1. BrRb (P4/mmm), biaxially strained by +1% in the (001) plane: WC calculated widest gap in the density of states around EF 4.282 eV, calculated E_LUMO − E_HOMO 4.282 eV; vs measured: unstrained BrRb (rocksalt, Fm-3m): band gap = 7.4 eV
2. hcp La (P63/mmc), (0001) surface, 8.9 Å film: DFT-LDA WF 3.4 eV; vs measured: La (phase not stated): work function = 3.3 eV (thermionic)
3. L11 CoPt (R3̄m): DFT (PBEsol) magnetization M 1.1 μB/atom; vs measured: CoPt (tetragonal, P4/mmm): saturation moment per atom = 1.18 μB
4. ordered In₀.₅Ga₀.₅Se (P6₃mc): DFT-LDA (remark: doubtful: it includes the strain energy of another functional's geometry) formation energy per atom -0.5 eV per atom
5. D022 GaMn₃ (I4/mmm), neutral Mn vacancy (VMn) (site 1 of 2), supercell of 32 atoms: DFT (PBEsol) mean radial displacement of the defect's first coordination shell (positive outward) -0.019 Å, greatest distance moved by any host atom 0.099 Å
6. (1 1 0) MgO surface (Fm3̄m), d_slab = 6.0 Å: DFT (PBEsol) calculated lowest direct band-gap energy E_dir 1.965 eV; vs measured: bulk MgO (Fm-3m): band gap = 7.8 eV (direct)
7. ordered Si₀.₅Ge₀.₅ (Pmma): DFT-LDA calculated bandgap energy 0.3 eV; vs measured: Si0.5Ge0.5 (alloy, amorphous): optical gap = 1.43 eV (film, hydrogenated a-Si,Ge:H, about 50 at.% Ge, magnetron sputtered, Tauc plot)
8. Ga2SiTe (P3m1), (11-20) surface, 6.2 Å film: DFT (PBE) VBM depth below vacuum 5.0 eV